{"compound": "the reaction Ir(MeCp)(cod)* → Ir(cod)* + (MeCp)* on Ir(111) precovered with 7.4 O per nm²", "system": "1.61 nm² cell, cod: 1,5-cyclooctadiene", "method": "optB88-vdW//rev-vdW-DF2", "remark": "the same calculation in rev-vdW-DF2 missed its lab check on clean surfaces' barriers; DFT didn't follow the whole path; it binds differently on the clean surface; the clean surface's value is doubtful", "transition-state energy relative to that on the clean surface, both referenced to the gas phase [eV]": 0.36}